the study of adsorption in HSE06 (starting from r2SCAN's structures) predicts that the (10-10) surface of Ti2BiAs (P63/mmc) has a HSE06 adsorption energy of Cl of -1.50 eV. r2SCAN+rVV10 gives CsCuS₄Sc₂ (P2/m) a net spin moment of 0.00 Bohr magnetons per atom. r²SCAN predicts that AlCa₂O₆Sb (R3̄) has a cell volume per atom of 11.1 Å³ per atom. r²SCAN predicts that Al₂BeO₆Si (Cmcm) has a calculated density of 3.64 g/cm3, an energy above the convex hull of competing phases of 42 meV atom⁻¹ and a cohesive energy of the solid of 6.40 eV atom⁻¹.